Calculated properties

crystal; method; average volume per atom [Å^3/atom]
CuAu-ordered InGaSb₂; optB88-vdW; 34